First-principles data

1. O6 Pb1 Sn1 Ti1 (P2₁/c): HSE06 computed band gap 2.97 eV
2. ordered Al₂Ge₄.₅Si₀.₅O₁₃ (P1̄): r2SCAN+rVV10 energy of formation -2.32 eV per atom
3. Pd2 Y1 (Fd3̄m), (100) face: r²SCAN surface energy 1.32 J/m²
4. As2 K1 Sc3 Te2 (R3̄m): r²SCAN net moment 0.00 μB per atom